DFT results

KMoO3 (space group Pm-3m) was studied in r2SCAN+U (remark: the magnetic order is undecided), where its maximum local moment m<sub>max</sub> equals 0.68 μB, its volume magnetization μ<sub>0M</sub> equals 0.19 T, its spin polarization ratio at the Fermi energy (absolute value) equals 94 % and its energy of the lowest non-ferromagnetic order relative to the ferromagnetic state equals 3 meV per magnetic atom.

InGd<sub>2</sub> (space group P6<sub>3</sub>/mmc, hexagonal) was studied in DFT-PBE, where its maximum local moment m<sub>max</sub> equals 7.33 μB, its volume magnetization μ<sub>0M</sub> equals 2.00 T, its spin polarization ratio at the Fermi energy (absolute value) equals 57 % and its energy of the lowest non-ferromagnetic order relative to the ferromagnetic state equals 7 meV per magnetic atom.

Within DFT-r2SCAN, barium diazenide (BaN<sub>2</sub>) (space group I4/mmm, tetragonal) is found to have a maximum local moment m<sub>max</sub> of 0.24 μB, a volume magnetization μ<sub>0M</sub> of 0.00 T, a spin polarization ratio at the Fermi energy (absolute value) of 0.0 % and an energy of the lowest non-ferromagnetic order relative to the ferromagnetic state of -57.9 meV per magnetic atom.

CaLa2MnO6 (space group P21/c) was studied in DFT-PBE, where its maximum local moment m<sub>max</sub> equals 2.43 μB, its volume magnetization μ<sub>0M</sub> equals 0.00 T and its energy of the lowest non-ferromagnetic order relative to the ferromagnetic state equals -3 meV per magnetic atom.